First-principles data

| formula | space group | theory | single-crystal elastic constant C33 [GPa] | single-crystal elastic constant C44 [GPa] |
|---|---|---|---|---|
| Cd<sub>4</sub>HgSe<sub>5</sub> | I-4 | DFT-PBE | 56.27 | 19.94 |